Simulation summary

HfZrS4 (space group P4/nbm) was studied in PET-MAD-S 1.6 (machine-learned potential), where its volume per atom equals 20.7 Å³/atom.
zirconium titanium nitride (ZrTiN2) (space group #166) was studied in LDA, where its volume per atom equals 10.4 Å³/atom.